[DFT-r2SCAN] Ca4N2HBr (R-3m): isotropic shear modulus μ (Hill approximation) = 40.45 GPa, polycrystalline Young's modulus (Hill) = 98.28 GPa, second-order elastic constant C11 = 135.9 GPa, second-order elastic constant C12 = 36.59 GPa, second-order elastic constant C13 = 24.13 GPa
[PET-MAD-S 1.6 (machine-learned potential)] Cs2NbCl4I2 (I4/mmm): isotropic shear modulus μ (Hill approximation) = 6.75 GPa, polycrystalline Young's modulus (Hill) = 16.96 GPa, second-order elastic constant C11 = 23.07 GPa, second-order elastic constant C12 = 6.40 GPa, second-order elastic constant C13 = 8.25 GPa, second-order elastic constant C33 = 14.55 GPa
[PET-OMat-S (machine-learned potential)] Sc4PtZnAlGa (R3m): isotropic shear modulus μ (Hill approximation) = 29.46 GPa, polycrystalline Young's modulus (Hill) = 79.28 GPa, second-order elastic constant C11 = 140.3 GPa, second-order elastic constant C12 = 78.01 GPa, second-order elastic constant C13 = 44.65 GPa, second-order elastic constant C33 = 156.3 GPa
[DFT-PBEsol] K2Se5 (C2/m): isotropic shear modulus μ (Hill approximation) = 11.38 GPa, polycrystalline Young's modulus (Hill) = 29.08 GPa, νH = 0.277, polycrystalline P-wave velocity = 3.019 km s⁻¹, polycrystalline transverse sound velocity = 1.677 km s⁻¹
[DFT-PBEsol] ordered K0.5Rb2.5AgBr2 (C2/m): isotropic shear modulus μ (Hill approximation) = 5.76 GPa, polycrystalline Young's modulus (Hill) = 14.82 GPa, νH = 0.287, polycrystalline P-wave velocity = 2.384 km s⁻¹, polycrystalline transverse sound velocity = 1.304 km s⁻¹
[MACE-MPA-0 (machine-learned potential)] Ti5Au7 (C2/m): isotropic shear modulus μ (Hill approximation) = 41.34 GPa, polycrystalline Young's modulus (Hill) = 113.1 GPa, νH = 0.367, polycrystalline P-wave velocity = 3.883 km s⁻¹, polycrystalline transverse sound velocity = 1.778 km s⁻¹, θD^el = 231.4 K
[DFT-PBEsol] Pb2SnS3 (Immm), started as Imm2: isotropic shear modulus μ (Hill approximation) = 33.09 GPa, polycrystalline Young's modulus (Hill) = 83.95 GPa, energy relative to the Immm phase = 0.00 meV/atom, νH = 0.269, polycrystalline P-wave velocity = 3.873 km s⁻¹, polycrystalline transverse sound velocity = 2.179 km s⁻¹
[DFT-r2SCAN] CaYPTe (R3m), with the lattice vectors of CaLaPTe: isotropic shear modulus μ (Hill approximation) = 31.82 GPa, polycrystalline Young's modulus (Hill) = 75.12 GPa, second-order elastic constant C11 = 84.46 GPa, second-order elastic constant C12 = 17.40 GPa, second-order elastic constant C13 = 17.90 GPa
[PET-OMAD-S (machine-learned potential)] ScAsTe (P4/nmm): isotropic shear modulus μ (Hill approximation) = 38.29 GPa, polycrystalline Young's modulus (Hill) = 98.96 GPa, second-order elastic constant C11 = 129.1 GPa, second-order elastic constant C12 = 76.41 GPa, second-order elastic constant C13 = 48.61 GPa, second-order elastic constant C33 = 115.8 GPa
[EAM (force field)] Fe5PtPdNi (Immm): isotropic shear modulus μ (Hill approximation) = 42.23 GPa, polycrystalline Young's modulus (Hill) = 115.7 GPa, highest phonon frequency at q = 0 for the cell used in the calculation = 263.1 cm⁻¹, ΔE vs. Amm2 order = -0.104 meV/atom, νH = 0.370, polycrystalline P-wave velocity = 4.336 km s⁻¹
[SevenNet-l3i5 (machine-learned potential)] RuCo2PdNi4 (P-4m2): isotropic shear modulus μ (Hill approximation) = 86.15 GPa, polycrystalline Young's modulus (Hill) = 228.2 GPa, second-order elastic constant C11 = 277.4 GPa, second-order elastic constant C12 = 176.4 GPa, second-order elastic constant C13 = 186.2 GPa, second-order elastic constant C33 = 299.6 GPa
[MACE-MPA-0 (machine-learned potential)] CdTa2O6 (C2/m): isotropic shear modulus μ (Hill approximation) = 45.22 GPa, polycrystalline Young's modulus (Hill) = 118.3 GPa, νH = 0.308, polycrystalline P-wave velocity = 4.649 km s⁻¹, polycrystalline transverse sound velocity = 2.447 km s⁻¹, θD^el = 338.6 K